{"formula": "aminated monoclinic HfO2(001), with 3.8 bridging NH2 and 3.8 bridging OH per nm², then modified (NH2 replaced by Cl: 0.9 per nm²)", "case": "recoil ejection of HfCl from the surface, kick along the outward normal to the group HfCl as a whole, which has 5 Hf-O bonds to the surface and whose Hf lies 2.54 Å below the highest atom, 1.06 nm² cell at 0 K, one trajectory after a recoil of 17.14 eV, the departing fragment being the kicked atoms with any ligands that hung on them, less any that have broken away", "xc": "r²SCAN molecular dynamics", "remark": "may be off, as the trajectory didn't conserve energy well", "force pulling the departing fragment back (at 119.8 fs) [eV/Å]": 2.52, "force pulling the departing fragment back (at 142.3 fs) [eV/Å]": 1.39, "force pulling the departing fragment back (at 167.8 fs) [eV/Å]": -0.41, "force pulling the departing fragment back (at 194.8 fs) [eV/Å]": 1.87, "force pulling the departing fragment back (at 221.8 fs) [eV/Å]": 0.62, "force pulling the departing fragment back (at 251.8 fs) [eV/Å]": -0.24}
{"formula": "SiO2 on the (001) surface of Si0.75Ge0.25 constrained in plane to the silicon lattice", "case": "O atom (bonded to 3 Si at 1.76 to 1.88 Å; 2.6 Å from the defect's centre; 1.6 Å into the Si0.75Ge0.25 from the interface) at interstitial H (charge +1; 0.4 Å into the amorphous SiO2 from the interface) in a stack", "xc": "HSE06", "remark": "one small model of the interface; the alloy is an ordered stand-in; includes a wider rearrangement of the stack", "intrinsic-atomic-orbital (IAO) charge of O (ground state) [e]": -0.79}
{"formula": "Ge(111) slab with every first-layer Ge singly terminated by H", "case": "Cl atom (in ClMoO2; bonded to Mo) of the adsorbed product of the step Ge-H* + MoO2Cl2 → Ge-MoO2Cl* + HCl, coverage 0.80 per nm²", "xc": "r²SCAN ΔSCF on r²SCAN+rVV10 geometries", "remark": "not checked against measurements; the product may have lower forms", "initial-state part of the Cl 2p3/2 shift (relative to Cl bonded to Mo in gaseous MoO2Cl2) [eV]": -0.66}
{"formula": "interstitial H near the interface of Al2O3 on cation-terminated In0.5Ga0.5As(001)", "case": "5.1 Å into the amorphous Al2O3 from interface 1, the upper cation-terminated (001) face of In0.5Ga0.5As against Al2O3, bonded to 1 O at charge +1, bonded to 2 Al at charge -1", "xc": "HISS", "remark": "one site in one model; one charge is only metastable; includes a wider rearrangement of the stack; the same calculation in HSE06 missed its lab check", "transition level above valence band of In0.5Ga0.5As (+1/-1) [eV]": 2.39}
{"formula": "theta-Al2O3", "case": "gallium at the aluminum position next to nitrogen at the oxygen position, charge 0, spin 1/2, on the Al site with 4 O at a mean 1.77 Å and the O site with 3 Al at a mean 1.79 Å, about C1 symmetry, nucleus: O with 3 Al at 1.75 to 1.88 Å, 2.85 Å from the atom with the most spin", "xc": "HSE06", "principal ¹⁷O hyperfine value (smallest in size) [MHz]": 0.05, "principal ¹⁷O hyperfine value (middle in size) [MHz]": 0.07, "principal ¹⁷O hyperfine value (largest in size) [MHz]": -7.05, "core-polarization part of the isotropic ¹⁷O hyperfine coupling [MHz]": 1.66}
{"formula": "N on O's site in amorphous In-Ga-Zn oxide (In:Ga:Zn = 2:1:3)", "case": "at an O site originally bonded to Ga at 1.86 Å, Zn at 1.95 Å, Ga at 1.95 Å", "xc": "HSE06 (relaxed in HSE06)", "remark": "a learned potential made the glass; not checked against measurements, and a related check on crystals missed; one site in one model; the glass itself moved as HSE06 relaxed it", "transition level above valence band (+1/-1) [eV]": 1.72}
{"formula": "a-Ga-Zn-O (cation ratio Ga:Zn = 1:2)", "case": "O atom (bonded to 2 Ga and 1 Zn; 3.00 Å from the defect) at an O vacancy with one H 2.6 Å away (charge -1; as H on metal; the missing O was bonded to 4 Zn; the metals nearest to the vacant site are Zn at 1.5 Å, Zn at 1.6 Å, Zn at 1.8 Å, Zn at 2.1 Å and Zn at 3.5 Å)", "xc": "r²SCAN", "remark": "not checked against measurements; a learned potential made the glass; metals trap two of the electrons, and in HSE06 such forms are almost never as stable as charge +1; without the cell's charged background, about 0.2 eV higher per unit of positive charge; with the core hole its sign may differ", "initial-state O 1s binding-energy shift (relative to its element's mean in the defect-free film) [eV]": -0.17, "initial-state O 1s binding-energy shift (relative to the same atom without the defect) [eV]": -0.20}
{"formula": "α-cristobalite SiO2(101) surface with 4.9 F atoms per nm²", "case": "C atom (bonded to 3 H and N; C-N 1.48 Å) of intact adsorbed Hf(NEtMe)4, coverage 0.61 per nm²", "xc": "r²SCAN on r²SCAN+rVV10 geometries", "Bader charge of C (ground state) [e]": 0.30, "Bader charge of C (with the core hole, counting its charge) [e]": -0.81, "adsorbate's gain of Bader electrons with the core hole (which overstates the charge transfer)": 0.10}